First-principles data

With DFT-LDA, we obtain for Cu on the Cr site in tetragonal MgCrIn5 in P4/mmm (substitution level 1/4) a density of electronic states g(E) within roughly 0.4 eV on either side of the Fermi level of 0.449 states/eV per atom, a spin polarization near the Fermi level of -2.34 %, a total spin moment per cell of 3.365 μ_B and a largest atomic spin magnetic moment of 3.119 μ_B.
Calculations on tetragonal Ca2Ir3AuGe4 in P-4m2 with rev-vdW-DF2 yield a density of electronic states g(E) within roughly 0.4 eV on either side of the Fermi level of 0.555 states/eV per atom.
With mBEEF, we obtain for rhombohedral Hf3Zr2V3N8 in R3m a density of electronic states g(E) within roughly 0.4 eV on either side of the Fermi level of 0.522 states/eV per atom.
Calculations on Sn on the In site (9-fold site) in trigonal La3NiIn5 in P31m (substitution level 1/15) with r2SCAN+SOC yield a density of electronic states g(E) within roughly 0.4 eV on either side of the Fermi level of 0.503 states/eV per atom.
Calculations on Lu on the Sc site (next to 2 Cu and 10 Si) in orthorhombic Sc2CuSi3 in Fmmm (substitution level 1/12) with DFT (PBEsol) yield a density of electronic states g(E) within roughly 0.4 eV on either side of the Fermi level of 0.347 states/eV per atom.
With HSE06+D3(BJ), we obtain for a neutral Se self-interstitial in trigonal HfPt4Se10 in P-3m1 (supercell of 45 atoms) a density of electronic states g(E) within roughly 0.4 eV on either side of the Fermi level of 0.114 states/eV per atom.
Calculations on a neutral C interstitial in tetragonal TaV2W3 in P4/mmm (supercell of 24 atoms) with BEEF-vdW yield a density of electronic states g(E) within roughly 0.4 eV on either side of the Fermi level of 0.689 states/eV per atom.
Calculations on a neutral Ru-on-Pt antisite in tetragonal Ru3Pt2 in I4/mmm (supercell of 25 atoms) with r2SCAN meta-GGA yield a density of electronic states g(E) within roughly 0.4 eV on either side of the Fermi level of 0.995 states/eV per atom.
With HSE06 hybrid DFT, we obtain for Li on the Cu site in tetragonal UCuAs2 in P4/nmm (substitution level 1/8) a density of electronic states g(E) within roughly 0.4 eV on either side of the Fermi level of 0.331 states/eV per atom, a spin polarization near the Fermi level of 50.37 %, a total spin moment per cell of 18.18 μ_B and a largest atomic spin magnetic moment of 2.124 μ_B.
With BEEF-vdW, we obtain for a neutral missing Zr atom in orthorhombic Sc3ZrN4 in Cmmm (supercell of 32 atoms) a density of electronic states g(E) within roughly 0.4 eV on either side of the Fermi level of 0.027 states/eV per atom.
With HSE06 hybrid DFT, we obtain for Zn substituting for Al (next to 5 Al, 8 Cu and 1 Zr) in ZrCu7Al5 in Cm (1 in 10) a density of electronic states g(E) within roughly 0.4 eV on either side of the Fermi level of 0.246 states/eV per atom.
With optB88-vdW, we obtain for monoclinic Ca3ScNBiSb in C2/c a density of electronic states g(E) within roughly 0.4 eV on either side of the Fermi level of 0.086 states/eV per atom.
Calculations on Ge on the Si site (site 2 of 4) in orthorhombic HfTi4Mo3Si8 in Pmm2 (substitution level 1/16) with HSE06 hybrid DFT yield a density of electronic states g(E) within roughly 0.4 eV on either side of the Fermi level of 0.367 states/eV per atom.
Calculations on Ir on the Pt site in tetragonal Ru2PtGa4 in I4/mmm (substitution level 1/4) with DFT (PBEsol) yield a density of electronic states g(E) within roughly 0.4 eV on either side of the Fermi level of 0.377 states/eV per atom.
Calculations on tetragonal Nb2CrCo in P4/mmm with HISS yield a density of electronic states g(E) within roughly 0.4 eV on either side of the Fermi level of 0.538 states/eV per atom.
With r2SCAN+D3(BJ), we obtain for orthorhombic MoReS3Se in Pmm2 a density of electronic states g(E) within roughly 0.4 eV on either side of the Fermi level of 0.476 states/eV per atom.
Calculations on CrCo4Rh4 in Cm with MS-PBEl yield a density of electronic states g(E) within roughly 0.4 eV on either side of the Fermi level of 1.116 states/eV per atom, a spin polarization near the Fermi level of -7.73 % and a largest atomic spin magnetic moment of 1.930 μ_B.
Calculations on a neutral Ag-on-Mg antisite in MgPd2Ag in P4/mmm (32-atom cell) with rev-vdW-DF2 yield a density of electronic states g(E) within roughly 0.4 eV on either side of the Fermi level of 0.369 states/eV per atom.
Calculations on rhombohedral Ru2Ni2Cu3 in R3m with r2SCAN meta-GGA yield a density of electronic states g(E) within roughly 0.4 eV on either side of the Fermi level of 0.998 states/eV per atom.
Calculations on Au on the Ru site in tetragonal RuIrCo in I4mm (substitution level 1/9) with DFT (PBEsol) yield a density of electronic states g(E) within roughly 0.4 eV on either side of the Fermi level of 1.237 states/eV per atom, a spin polarization near the Fermi level of -2.86 %, a total spin moment per cell of 9.706 μ_B and a largest atomic spin magnetic moment of 1.104 μ_B.
Calculations on Cu on the Ni site in tetragonal Ti2Ni2Al in P4/mbm (substitution level 1/12) with DFT (PBEsol) yield a density of electronic states g(E) within roughly 0.4 eV on either side of the Fermi level of 0.690 states/eV per atom.
With DFT (PBEsol), we obtain for cubic TiCu2Al in Fm-3m a density of electronic states g(E) within roughly 0.4 eV on either side of the Fermi level of 0.446 states/eV per atom.
Calculations on Ge on the Al site in trigonal ScNiAl in P31m (substitution level 1/9) with DFT (PBEsol) yield a density of electronic states g(E) within roughly 0.4 eV on either side of the Fermi level of 0.666 states/eV per atom.
Calculations on Li on the Ga site in tetragonal IrGa4Al in I4/mcm (substitution level 1/16) with r2SCAN+D3(BJ)-ATM yield a density of electronic states g(E) within roughly 0.4 eV on either side of the Fermi level of 0.332 states/eV per atom.